Simulation summary

| formula | symmetry | system | method | remark | result |
|---|---|---|---|---|---|
| Ca2PbO4 | Pbam | - | Meep, on r2SCAN with the gap of HSE06 | - | wire-grid polarisation extinction ratio for 193 nm light 12.2 dB; wire-grid polarizer transmittance at 193 nm 50 % |
| Ga₄Mg₇Sr₃ | C2/m | (100) face | r²SCAN | - | vacuum work function 2.94 eV |
| ordered LaTe₀.₇₅S₀.₂₅ | Pm3̄m | - | r2SCAN+rVV10, for the best-conducting or the mean polarisation | above a zero of ε1 at 1.98 eV that is too damped to count | lowest plasmon resonance energy (max-conductivity or avg. polarization) 10.67 eV |
| InCu₃ | P6₃/mmc | (112̄0) face | r²SCAN | - | surface energy per unit area 1.18 J m-2 |